DFT results

| formula | space group | functional | result |
|---|---|---|---|
| MoCr3 | Fm-3m | r2SCAN | shear modulus 120 GPa; Young's modulus 284 GPa; Poisson ratio 0.18; density 7.75 g/cm³; hydrostatic bulk modulus 150 GPa; universal anisotropy index 0.25 |
| Ta3FeRu2 | P4/mmm | r2SCAN | sizes of spin moments (with spin-orbit coupling, Fe) 2.08 μB |